First-principles data

formula & space group & system & theory & remark & ν$_{res}$ for phonon scattering [THz] \\
\hline
4H-silicon carbide & #186 & C-site O (O$_{C}$), 4H, C(h) site, q = 0, O off-center & PBEsol (partly with r2SCAN force constants) + T-matrix & not checked against measurements; from a small supercell, whose images affect the defect strongly & 4.6 \\
C (carbon) & #227 & Zn substitutional (Zn$_{C}$), net charge: +1, number of unpaired electrons: 3 & HSE06 (partly with r2SCAN force constants) + T-matrix & not checked against measurements; leaves out scattering by the defect's spin or reorientation; from a small supercell, whose images affect the defect strongly & 6.8 \\
wurtzite aluminum nitride & - & interstitial Fe (Fe$_{i}$), net charge: +1, number of unpaired electrons: 3 & HSE06 (partly with r2SCAN force constants) + T-matrix & not checked against measurements; the defect's scattering is probably a little low; a weak resonance can come from the cell's size; leaves out scattering by the defect's spin or reorientation & 5.0 \\
diamond cubic Si & Fd-3m & Fe on Si's site, charge -1, 1 unpaired electron & HSE06 (partly with r2SCAN force constants) + T-matrix & not checked against measurements; leaves out scattering by the defect's spin or reorientation; rough, as its electronic state depends on the k-points & 1.8 \\